Computed values

Formula  System  Functional  Remark  Result
the gas-phase reaction CuCl → Cu + Cl  -  ωB97M-V//PBE0-D3(BJ)  -  molar reaction enthalpy at 298 K 374.9 kJ/mol
gas-phase reaction B(tBu)3 → BH(tBu)2 + Me2C=CH2  -  ωB97M(2)//PBE0-D3(BJ)  not checked against measurements  enthalpy change of the reaction at 298 K 35.7 kJ/mol
vapor-phase conversion of WF₆ and SiH₂I₂ into WF₅I and SiH₂FI by exchange of ligands  -  ωB97M-V//ωB97X-D3(BJ)  not checked against measurements  ΔH of reaction at 298 K 12.0 kJ/mol; free enthalpy of reaction Δ_rG at 100 °C and 1 bar 4.1 kJ/mol; free enthalpy of reaction Δ_rG at 200 °C and 1 bar 2.2 kJ/mol; free enthalpy of reaction Δ_rG at 300 °C and 1 bar 0.2 kJ/mol; free enthalpy of reaction Δ_rG at 400 °C and 1 bar -1.7 kJ/mol
gas-phase ligand exchange Ni(CH2CHCH2)Cp + Al(CH3)2Cl → NiCpCl + Al(CH2CHCH2)(CH3)2  -  PBE0-D3(BJ)//ωB97X-D3(BJ)  not checked against measurements  ΔH of reaction at 298 K 77.0 kJ/mol
the gas-phase insertion MoCl5 + SiH2 → Mo(SiH2Cl)Cl4  -  r²SCAN-D4//ωB97X-D3(BJ)  the same calculation in ωB97M-V missed its lab check on transition metals' reaction enthalpies  ΔH of reaction at 298 K -287.1 kJ/mol
gas-phase reaction Ni(dmap)2 + H2 → NiH(dmap) + Hdmap  dmap: 1-dimethylamino-2-propoxo  CCSD(T)//PBE0-D3(BJ)  not checked against measurements; a ground state's spin is unsure  enthalpy change of the reaction at 298 K 197.6 kJ/mol
the gas-phase reaction Hf(N(CH3)2)4 → Hf(CH3NCH2)(N(CH3)2)2 + HN(CH3)2  -  r²SCAN-D4//PBE0-D3(BJ)  not checked against measurements  molar reaction enthalpy at 298 K 251.8 kJ/mol
the gas-phase reaction cyclo[CH(SiI3)CHCHCHCH] → cyclo[C(SiI2)CHCHCHCH] + HI  -  r²SCAN+rVV10//PBE0-D3(BJ)  not checked against measurements  molar reaction enthalpy at 298 K 251.8 kJ/mol
vapor-phase conversion of NbBr₅ and AlCl₃ into NbBr₄Cl and AlBrCl₂ by exchange of ligands  -  PW6B95-D3(BJ)//ωB97X-D3(BJ)  not checked against measurements  ΔH of reaction at 298 K 2.9 kJ/mol
gas-phase reaction SiClI3 → SiClI2 + I  -  CCSD(T)//PBE0-D3(BJ)  -  molar reaction enthalpy at 298 K 279.5 kJ/mol
the gas-phase reaction Pt(MeCp)HMe2 → Pt(MeCp)Me + CH4  -  PBE0-D3(BJ)  not checked against measurements; a ground state's spin is unsure  enthalpy change of the reaction at 298 K 99.2 kJ/mol; reaction entropy at 298 K and 1 bar 144 J/(mol K)
protolytic cleavage of a ligand from WCl₅ by CH₃CH(CH₃)OH yielding W(CH₃CH(CH₃)O)Cl₄ and HCl in the gas phase  -  r²SCAN-D4//ωB97X-D3(BJ)  the same calculation in ωB97M-V missed its lab check on transition metals' reaction enthalpies; strong spin-orbit coupling is left out  ΔH of reaction at 298 K -52.3 kJ/mol
gas-phase abstraction Pt(CH3)3Cp + H → Pt(CH2)(CH3)2Cp + H2  -  r²SCAN-D4//ωB97X-D3(BJ)  the same calculation in ωB97M-V missed its lab check on transition metals' reaction enthalpies  ΔH of reaction at 298 K -33.4 kJ/mol
gas-phase reaction Sn(NEt2)4 → SnH(NEt2)3 + EtN=CHMe  -  PBE0-D3(BJ)  not checked against measurements  enthalpy change of the reaction at 298 K 81.4 kJ/mol; reaction entropy at 298 K and 1 bar 207 J/(mol K)
gas-phase reaction cyclo[C(CH3)(SiCl3)CHCHCHCH] → cyclo[C(CH2)CHCHCHCH] + SiHCl3  -  ωB97M-V//PBE0-D3(BJ)  not checked against measurements  molar reaction enthalpy at 298 K 138.5 kJ/mol
gas-phase formation of GeH₃NHNH₂ and H₂ from GeH₄ and N₂H₄ by protonolysis  -  ωB97M-V//ωB97X-D3(BJ)  -  ΔH of reaction at 298 K 12.7 kJ/mol; free enthalpy of reaction Δ_rG at 100 °C and 1 bar 17.6 kJ/mol; free enthalpy of reaction Δ_rG at 200 °C and 1 bar 18.3 kJ/mol; free enthalpy of reaction Δ_rG at 300 °C and 1 bar 18.6 kJ/mol; free enthalpy of reaction Δ_rG at 400 °C and 1 bar 18.5 kJ/mol